First-principles data

When TaNbCo3Ni (space group R3m, rhombohedral) is calculated with r2SCAN, the density is 11.34 g/cm³, the mean NN distance is 2.482 Å, the a is 4.745 Å, the c-axis lattice parameter is 11.47 Å and the average distance from the Ni site to its 6 nearest neighbors is 2.352 Å.

We ran r2SCAN on Ba2OPo (space group P4/nmm, tetragonal) and found that its density is 6.207 g/cm³, its mean NN distance is 2.812 Å, its a is 5.125 Å, its c-axis lattice parameter is 10.18 Å and its d_avg (Ba site to first-shell neighbours) is 2.658 Å.

When HfWIn4 (space group F-43m, cubic) is calculated with r2SCAN, the density is 10.90 g/cm³, the mean NN distance is 2.968 Å, the a is 7.940 Å and the average distance from the In site to its 6 nearest neighbors is 2.807 Å.

When Li3InAl2Se6 (space group I-4) is calculated with HSE06, the density is 3.792 g/cm³, the mean NN distance is 2.453 Å, the a is 5.909 Å, the c-axis lattice parameter is 33.29 Å and the Li–neighbour distance averaged over the 4 closest atoms is 2.558 Å.

When WRuCu2 (space group I-4m2, tetragonal) is calculated with r2SCAN, the density is 13.09 g/cm³, the mean NN distance is 2.642 Å, the a is 3.736 Å, the c-axis lattice parameter is 7.487 Å and the average distance from the Cu site to its 12 nearest neighbors is 2.644 Å.

We ran r2SCAN+rVV10 on ZrWSeTe3 (space group P3m1) and found that its density is 7.554 g/cm³, its mean NN distance is 2.746 Å, its a is 3.673 Å, its c-axis lattice parameter is 13.87 Å and its average distance from the W site to its 6 nearest neighbors is 2.749 Å.

When Ba3Sr3Se2Te4 (space group C2, monoclinic) is calculated with r2SCAN, the density is 4.814 g/cm³, the mean NN distance is 3.282 Å, the a is 8.303 Å, the b-axis length is 14.34 Å, the c-axis lattice parameter is 8.300 Å and the lattice parameter β (conventional cell) is 110.3 °.

We ran r2SCAN on HfPdAgCd (space group F-43m, cubic) and found that its density is 11.68 g/cm³, its mean NN distance is 2.857 Å, its a is 6.598 Å and its average distance from the Cd site to its 8 nearest neighbors is 2.857 Å.

When Cr2InGaO6 (space group Pm, monoclinic) is calculated with PBEsol (remark: doubtful: the cells may differ in a second way, such as a distortion that only some of them made, so their differences needn't come from the stated change), the density is 5.948 g/cm³, the a is 4.858 Å, the c-axis lattice parameter is 7.118 Å and the lattice parameter β (conventional cell) is 90.96 °.

When Sc2Au2C (space group R-3m, rhombohedral) is calculated with r2SCAN, the density is 9.599 g/cm³, the mean NN distance is 2.524 Å, the a is 3.332 Å, the c-axis lattice parameter is 26.76 Å and the average distance from the Au site to its 13 nearest neighbors is 3.129 Å.

We ran r2SCAN on Li2PtIn (space group F-43m) and found that its density is 8.485 g/cm³, its mean NN distance is 2.740 Å, its a is 6.329 Å and its average distance from the Pt site to its 8 nearest neighbors is 2.740 Å.

When HfSTe (space group R-3m, rhombohedral) is calculated with r2SCAN+D3(BJ), the density is 6.997 g/cm³, the mean NN distance is 2.655 Å, the a is 3.798 Å, the c-axis lattice parameter is 38.55 Å and the average distance from the Hf site to its 3 nearest neighbors is 2.541 Å.

When Sc2O (space group P-3m1, trigonal) is calculated with r2SCAN, the density is 3.764 g/cm³, the mean NN distance is 2.237 Å, the a is 3.225 Å, the c-axis lattice parameter is 5.188 Å and the average distance from the O site to its 6 nearest neighbors is 2.237 Å.

When BaRh2Cu (space group R-3m, rhombohedral) is calculated with r2SCAN, the density is 7.438 g/cm³, the mean NN distance is 2.637 Å, the a is 4.378 Å, the c-axis lattice parameter is 16.41 Å and the average distance from the Cu site to its 6 nearest neighbors is 2.536 Å.

When ScSb3SeTe5 (space group Pm, monoclinic) is calculated with r2SCAN+D3(BJ), the density is 5.953 g/cm³, the mean NN distance is 2.860 Å, the a is 7.320 Å, the b-axis length is 4.184 Å, the c-axis lattice parameter is 10.55 Å and the lattice parameter β (conventional cell) is 103.2 °.

When Ge2C3 (space group R3m) is calculated with r2SCAN, the density is 5.569 g/cm³, the mean NN distance is 1.852 Å, the a is 3.129 Å, the c-axis lattice parameter is 38.25 Å and the average distance from the C site to its 4 nearest neighbors is 1.897 Å.